## intermetallic MnFe$_{2}$Rh [No. 119]
r2SCAN meta-GGA results
field gradient Vzz (Mn): -1.81 ×10²¹ V/m²
field gradient's asymmetry (Mn): 0.00
quadrupole coupling size (Mn): 14.5 MHz
highest NQR line (Mn): 4.34 MHz
field gradient Vzz (Rh): 2.71 ×10²¹ V/m²
field gradient's asymmetry (Rh): 0.00

## copper titanium sulfide Cu$_{2}$TiS$_{3}$ [No. 36]
r2SCAN meta-GGA results
field gradient Vzz (Cu): 2.53 ×10²¹ V/m²
field gradient's asymmetry (Cu): 0.63
quadrupole coupling size (Cu): 13.5 MHz
highest NQR line (Cu): 7.17 MHz
field gradient Vzz (Ti): 1.87 ×10²¹ V/m²
field gradient's asymmetry (Ti): 0.94